Calculated properties

formula	system	theory	remark	energy referenced to the polar Pca21 film [meV per formula unit]
strontium-doped HfO2, monoclinic P21/c polymorph, 3.12% cation-site substitution, 1.56% of O sites vacant as compensation	on a (001) polar-phase template at -1% epitaxial strain, in its own energetically favored orientation, one Hf31SrO63 quasirandom configuration	DFT (PBEsol)	not checked against measurements	-37.4